Computed values

LAK on r2SCAN geometries run on reduced-density amorphous InGaZnO4 (ρ = 5.24 g cm⁻³), Zn atom (bonded to 4 O at 1.91 to 2.02 Å) (the lower in coupling of 2 such), defect-free, quenched sample 7 (remark: such values missed their lab check; a learned potential made the glass) finished: C_Q(⁶⁷Zn) = -19.3 MHz